Computed values

DFT (PBEsol) run on Li5AuN2 (P-3m1) finished: magnetization M = 0.00 μB/atom
DFT (PBE) run on Sc₆ReSb₂ (P6̄2m) finished: magnetization M = 0.00 μB/atom
DFT (r2SCAN) run on BaAlGe (P6₃/mmc) finished: magnetization M = 0.00 μB/atom
r2SCAN+rVV10 run on Rb₂BeTiO₄ (Cc) finished: magnetization M = 0.00 μB/atom
hybrid DFT (HSE06) run on Ca₅O(O₂)₄ (R3̄m) finished: magnetization M = 0.00 μB/atom
r2SCAN+rVV10 run on SrCaTi₂O₆ (Pmn2₁) finished: magnetization M = 0.00 μB/atom
DFT (r2SCAN) run on Na₄BiH (Cmc2₁) finished: magnetization M = 0.00 μB/atom
DFT (r2SCAN) run on BaB₂C₄ (Amm2) finished: magnetization M = 0.00 μB/atom
DFT (r2SCAN) run on LiBaAlF₆ (F4̄3m) finished: magnetization M = 0.00 μB/atom
DFT (r2SCAN) run on Mn₂NH (P3̄m1) finished: magnetization M = 0.00 μB/atom
r2SCAN+rVV10 run on Cd₃O₂Cl₂ (P2₁/c) finished: magnetization M = 0.00 μB/atom
DFT (r2SCAN) run on LiCaIrH6 (P3m1) finished: magnetization M = 0.00 μB/atom